Simulation summary

[DFT (r2SCAN)] Pd14AuSn (#38): electrons per atom (filled shells, Pd 4d) = 9.3, band centre from the Fermi level (filled shells, Pd 4d) = -2.44 eV, electrons per atom (filled shells, Au 5d) = 9.7, band centre from the Fermi level (filled shells, Au 5d) = -4.51 eV, electrons per atom (filled shells, Sn 5s) = 1.3, band centre from the Fermi level (filled shells, Sn 5s) = -8.19 eV
[DFT (r2SCAN)] Cd2PaVO6 (R3): electrons per atom (filled shells, Cd 4d) = 9.9, band centre from the valence band top (filled shells, Cd 4d) = -8.93 eV, electrons per atom (filled shells, Pa 6d) = 1.7, band centre from the valence band top (filled shells, Pa 6d) = -5.59 eV, electrons per atom (filled shells, Pa 5f) = 1.6, band centre from the valence band top (filled shells, Pa 5f) = -4.01 eV
[DFT (r2SCAN)] Ti3Ni4As4 (#121): electrons per atom (filled shells, As 4p) = 4.0, band centre from the valence band top (filled shells, As 4p) = -3.60 eV
[r2SCAN+U] clinopyroxene CaFeGe2O6: electrons per atom (filled shells, Fe 3d) = 6.2, band centre from the valence band top (filled shells, Fe 3d) = -3.39 eV, electrons per atom (filled shells, Ge 4s) = 0.5, band centre from the valence band top (filled shells, Ge 4s) = -9.42 eV, electrons per atom (filled shells, Ge 4p) = 1.0, band centre from the valence band top (filled shells, Ge 4p) = -6.38 eV
[DFT (r2SCAN)] Nb5Ge3 (I4/mcm): electrons per atom (filled shells, Nb 4d) = 4.3, band centre from the Fermi level (filled shells, Nb 4d) = -2.56 eV, electrons per atom (filled shells, Ge 4s) = 1.2, band centre from the Fermi level (filled shells, Ge 4s) = -9.86 eV, electrons per atom (filled shells, Ge 4p) = 2.8, band centre from the Fermi level (filled shells, Ge 4p) = -3.94 eV
[DFT (r2SCAN)] K2Be3SiAs4 (#21): electrons per atom (filled shells, K 3p) = 6.0, band centre from the valence band top (filled shells, K 3p) = -14.84 eV, electrons per atom (filled shells, Si 3p) = 2.3, electrons per atom (filled shells, As 4s) = 1.5, band centre from the valence band top (filled shells, As 4s) = -10.34 eV, electrons per atom (filled shells, As 4p) = 3.8
[r2SCAN+rVV10] Na4PaNp3Se8 (#166): electrons per atom (filled shells, Pa 6d) = 2.4, electrons per atom (filled shells, Pa 5f) = 1.9, band centre from the Fermi level (filled shells, Pa 5f) = -0.93 eV, electrons per atom (filled shells, Np 6d) = 2.0, electrons per atom (filled shells, Np 5f) = 4.2, band centre from the Fermi level (filled shells, Np 5f) = -1.32 eV
[DFT (r2SCAN)] Ca2CdN2 (#139): electrons per atom (filled shells, Cd 4d) = 9.9, band centre from the valence band top (filled shells, Cd 4d) = -8.96 eV, electrons per atom (filled shells, N 2p) = 4.7, band centre from the valence band top (filled shells, N 2p) = -1.66 eV
[DFT (r2SCAN)] CsMn(SCN)3 (P21/c): electrons per atom (filled shells, N 2p) = 3.8, band centre from the valence band top (filled shells, N 2p) = -4.47 eV, electrons per atom (filled shells, S 3p) = 4.3, band centre from the valence band top (filled shells, S 3p) = -3.06 eV
[DFT (r2SCAN)] Ta3S5 (P1): electrons per atom (filled shells, Ta 5d) = 4.0, electrons per atom (filled shells, S 3p) = 4.4, band centre from the Fermi level (filled shells, S 3p) = -4.69 eV
[DFT (r2SCAN)] LaMg2InSn (I4mm): electrons per atom (filled shells, La 5d) = 2.2, band centre from the Fermi level (filled shells, La 5d) = -1.89 eV, electrons per atom (filled shells, La 4f) = 0.1, band centre from the Fermi level (filled shells, La 4f) = -1.33 eV, electrons per atom (filled shells, In 5s) = 1.3, band centre from the Fermi level (filled shells, In 5s) = -6.02 eV
[r2SCAN+rVV10] C13H23BN2 (#4): electrons per atom (filled shells, C 2p) = 3.0, band centre from the valence band top (filled shells, C 2p) = -4.76 eV, electrons per atom (filled shells, H 1s) = 0.7, band centre from the valence band top (filled shells, H 1s) = -5.18 eV, electrons per atom (filled shells, B 2p) = 2.3, band centre from the valence band top (filled shells, B 2p) = -2.30 eV
[DFT (r2SCAN)] Ca2ScPd3 (#123): electrons per atom (filled shells, Sc 3d) = 1.7, band centre from the Fermi level (filled shells, Sc 3d) = -2.47 eV, electrons per atom (filled shells, Pd 4d) = 9.5, band centre from the Fermi level (filled shells, Pd 4d) = -3.12 eV
[r2SCAN+rVV10] C24H34N2O2Si2 (#2): electrons per atom (filled shells, C 2p) = 3.0, band centre from the valence band top (filled shells, C 2p) = -4.14 eV, electrons per atom (filled shells, O 2p) = 4.8, band centre from the valence band top (filled shells, O 2p) = -3.32 eV
[DFT (r2SCAN)] SrAu4As2 (#136): electrons per atom (filled shells, Au 5d) = 9.7, band centre from the Fermi level (filled shells, Au 5d) = -4.52 eV, electrons per atom (filled shells, As 4s) = 1.8, band centre from the Fermi level (filled shells, As 4s) = -11.25 eV, electrons per atom (filled shells, As 4p) = 4.0, band centre from the Fermi level (filled shells, As 4p) = -3.69 eV
[DFT (r2SCAN)] La3TaPd12 (#123): electrons per atom (filled shells, La 5d) = 2.2, band centre from the Fermi level (filled shells, La 5d) = -3.16 eV, electrons per atom (filled shells, La 4f) = 0.3, band centre from the Fermi level (filled shells, La 4f) = -2.72 eV, electrons per atom (filled shells, Ta 5d) = 3.6, band centre from the Fermi level (filled shells, Ta 5d) = -3.64 eV